GGA-PBEsol gives a (010)-oriented surface of As₃Ga₂In (space group Imm2) (18.7 Å thin film) (remark: doubtful: it includes the strain energy of another functional's geometry) a surface energy γ of 0.7 J m-2.
r²SCAN gives a (100)-oriented surface of Cu₂Ni (space group Immm) (6.2 Å thin film) a work function of 4.5 eV.
PBE+D3(BJ) gives a neutral Se vacancy (site 4 of 8) in Ta3MoSe8 (space group P1) (24-atom cell) (remark: doubtful) a DOS within ~0.4 eV of EF of 0.420 states/eV per atom.
GGA-PBEsol gives Se(N) (next to 3 Si) in ordered Ge₁.₅Si₁.₅N₄ (space group R3) (substituted fraction x = 1/16) a calculated largest energy gap near the Fermi level of 1.464 eV and a calculated energy gap between occupied and unoccupied states of 0.000 eV.
r²SCAN predicts that GeNa₆Se (space group P6̄m2) has a DOS within ~0.4 eV of EF of 0.234 states/eV per atom.
GGA-PBEsol gives Sb(Te) (7-fold site) in MnNa₆Te₄ (space group P6₃mc) (6.25% Sb substitution) a unit-cell parameter a of 10.02 angstrom, a lattice constant c of 7.476 angstrom, an average nearest-neighbor distance at the doped site of 2.594 angstrom and a per-atom volume change ΔV/V0 of -0.552 %.
GGA-PBEsol gives Ge₂Si₂TiW (space group F222) a formation energy from the elements of -0.3 eV/atom.
GGA-PBEsol gives a (100)-oriented slab of PtZnZr₄ (film thickness ca. 11 Å, Miller indices {001} in the underlying tetragonal lattice, Hf substitution at the outermost Zr positions) a ⟨dNN⟩ of 2.751 angstrom, a thickness between the outermost atoms of 8.879 angstrom and a first-neighbor distance from a substitutional site to the film's host atoms of 2.601 angstrom.
GGA-PBE gives neutral Va(Cl) in rocksalt sodium chloride (32-atom supercell) a total spin moment per cell of 1 μ_B and a maximum local spin moment of 0.123 μ_B.
r²SCAN gives N substituting for O in RuO2 (space group P42/mnm) (1 in 16) (remark: doubtful: the average over energy may be far from the value at the Fermi level itself, and can even change the other way) a DOS within ~0.4 eV of EF of 0.573 states/eV per atom.
r²SCAN gives neutral Oᵢ in tungsten monoboride (space group C2/c) (32-atom supercell) a DOS within ~0.4 eV of EF of 0.285 states/eV per atom.
GGA-PBE predicts that neutral Hᵢ in indium arsenide (space group P3m1) (36-atom cell, chemical potentials of the pure elements) (remark: doubtful) has a defect formation energy of 1.1 eV.
PBE+D3(BJ) predicts that I₂SSb₂Se (space group Pmc2₁) has an avg. distance from S to its 3 NNs of 2.635 angstrom.
GGA-PBEsol predicts that a (100)-oriented surface of CoN₃Th₂ (space group Immm) (3.5 Å thin film) (remark: doubtful) has a net magnetic moment μ of 0.1 μB per atom.
GGA-PBE predicts that the (001) surface of alpha-cristobalite SiO2 (space group P41212) (12.4 Å film) has an electron affinity (EA) of 4.4 eV. As measured, SiO2 (phase not stated) has an electron affinity of 0.9 eV.
r²SCAN gives a (110)-oriented surface of β-cobalt aluminide (10.0 Å thin film) a DOS within ~0.2 eV of EF of 0.538 states/eV per atom.
r²SCAN predicts that an isolated sheet of CdCl₄Mn (space group C2/m) (N = 2 layers) has an electron affinity (EA) of 3.8 eV.
r²SCAN gives an isolated sheet of 1T-hafnium disulfide (space group P3̄m1) (N = 2 layers) a calculated energy gap of 1.6 eV. In experiments on bulk HfS2 (P-3m1), the band gap is 2.0 eV (indirect).
LDA gives an isolated sheet of MoSeTe (space group P3̄m1) (number of layers: 1) (remark: doubtful) an electron affinity (EA) of 4.3 eV.
HSE predicts that tin carbide (space group P6₃mc) ((0001) biaxial strain, ε∥ = +0.8%) has a calculated largest energy gap near the Fermi level of 1.716 eV and a calculated energy gap between occupied and unoccupied states of 1.716 eV.
r²SCAN predicts that a (112̄0)-oriented surface of AgHg₂InY₄ (space group R3̄m) (7.8 Å thin film) has a ⟨dNN⟩ of 3.132 angstrom, a slab thickness between the outermost nuclei of 5.764 angstrom and a shortest interatomic contact of 2.986 angstrom.
GGA-PBE predicts that a (001)-oriented slab of copper (around 7 Å in thickness) has a DOS within ~0.2 eV of EF of 0.322 states/eV per atom.
SevenNet-l3i5 (machine-learned potential) predicts that ordered SrHf₀.₅Zr₀.₅O₃ (space group I4/m) (remark: without LO-TO splitting) has a highest phonon wavenumber at q = 0 (without LO–TO splitting) of 794 cm⁻¹.
rSCAN gives an isolated sheet of rhombohedral molybdenum disulfide (N = 2 layers) a calculated smallest direct gap of 1.716 eV.